Computed values

crystal	symmetry	functional	heat of formation [eV atom⁻¹]
Ca26PoS27	I4/mmm, #139	r²SCAN	-2.33